DFT (r2SCAN) run on monoclinic TaNbP2 (Cm, No. 8), (010) surface plane, film 8.3 angstroms in thickness finished: E_vac − EF = 4.75 eV
DFT (r2SCAN) run on orthorhombic Pb3GeSn2 (Imm2, No. 44), (010) surface plane, film 20.9 angstroms in thickness finished: E_vac − EF = 4.37 eV